First-principles data

crystal; theory; remark; result
CaGa₂As₂(112̄0) contacted by tantalum(110), fit 2; r²SCAN+rVV10 with HSE06 band edges; this method failed a lab check: a barrier's change between two metals on one substrate; "electron injection barrier 0.713 eV; hole injection barrier -0.310 eV"
lithium orthoniobate (100)/monoclinic gallium oxide (100) interface; r²SCAN+rVV10 with HSE06 band edges; -; "valence-band offset (film minus the substrate) -0.189 eV; conduction-band offset (film minus the substrate) 1.13 eV"